Computed values

1. MgAl₂Ge₂ (P3̄m1, #164): r²SCAN volume 20 Å3/atom
2. Na₄Ba₃SrH₁₂ (Pm, #6): r²SCAN hydrostatic piezoelectric charge coefficient 2.8 pC/N, largest shear component of the piezoelectric tensor dij 18.5 pC/N, maximum thickness-shear electromechanical coupling coefficient k² 2.2 %
3. KPdH₂ (P4/mmm, #123): r²SCAN phonon-limited electrical resistivity at 300 K in the lowest-resistivity direction 2.84 μΩ-cm, maximum-to-minimum directional resistivity ratio 43.61, phonon contribution to the resistivity at 77 K (Ziman formula, r2SCAN meta-GGA) 0.33 μΩ-cm, phonon-limited temperature coefficient of resistivity α (r2SCAN, 300 K) 0.67 % per K, Drude momentum relaxation time at T = 300 K calculated with r²SCAN 44.3 fs, intraband plasma energy at the r2SCAN level 5.12 eV
4. Ra5Ba (Cmmm): r²SCAN density 4.91 g cm⁻³, E_compound − E_competing phases 1 meV/atom, E_coh 1.56 eV per atom, density of states at the Fermi level 0.99 per eV per atom
5. VO₂F (Pnma, #62): derived from perturbation theory for the dielectric response (r²SCAN) highest principal index of refraction 2.27, largest principal Born effective charge of V 6.34 e
6. Cs6Tl4Ca5Br20 (P1): r²SCAN+rVV10 volume 39 Å3/atom
7. cubic perovskite PbGeO₃: PBE magnetic moment per atom 0.0 μB/atom
8. ZnCN2 (I-42d): DD-r²SCANH with spin-orbit coupling DD-r2SCANH minimum direct gap minus fundamental gap 0.43 eV
9. Mg2ZnBN3 (Pmmm): r²SCAN+rVV10 with independent particles and HSE06's gap, where absorption reaches 1 per μm (remark: by direct transitions alone, 1.40 eV above the indirect gap) threshold energy hν for an absorption coefficient of 1 per micron 3.67 eV
10. LaGa₂ (P6/mmm, #191): r²SCAN r2SCAN square-wire resistivity ρ (w = 8 nm, T = 300 K) 62.4 μΩ-cm
11. Zr₂TiCu₃ (R3̄m, #166): r²SCAN volume 16 Å3/atom
12. SrNi2Sb2 (I4/mmm): r²SCAN formation energy from the elements -0.6 eV per atom